zirconium disilicide (Cmcm), B diffusing interstitially, at the energy minimum B displaces one Si atom and sits on its lattice site / RPBE on rescaled r2SCAN geometries (remark: not checked against measurements; an unconverged hop may be higher) / energy barrier to diffusion parallel to the (010) plane uncorrected for zero-point vibrations 1.07 eV / migration energy Em within the (010) plane including r2SCAN ZPE 1.06 eV